DFT results

## sapphire (aluminium oxide), Pd_Al, charge -2, spin 1/2, about C1 symmetry, nucleus: O with 3 Al at 1.80 to 1.92 Å and 1 Pd at 2.30 Å, 2.3 Å from the atom with the most spin
r²SCAN on HSE06 geometries results
remark: the sign means little, as η is near 1
quadrupole coupling eQVzz/h of ¹⁷O: 2.01 MHz